DFT results

amorphous InGaZnO4 of low density (5.53 g/cm³), O atom (neighbours Ga at 1.77 Å (which has 3 O), In at 2.18 Å (5 O), In at 2.21 Å (5 O); 2.66 Å from the defect) at an O vacancy (charge +2; the missing O was bonded to 1 In, 1 Ga and 2 Zn; nearest metals Ga at 2.4 Å, In at 2.5 Å, Zn at 2.5 Å, Zn at 2.8 Å and Ga at 3.2 Å), 1 eV broadening, energy scale calibrated to ZnO's measured peak / r²SCAN with a full core hole (remark: not checked against measurements; a learned potential made the glass) / peak cross-section of the O K-edge absorption (1st of 4 peaks): 1.12 Mb / peak cross-section of the O K-edge absorption (2nd of 4 peaks): 0.83 Mb / peak cross-section of the O K-edge absorption (3rd of 4 peaks): 0.59 Mb / peak cross-section of the O K-edge absorption (4th of 4 peaks): 0.40 Mb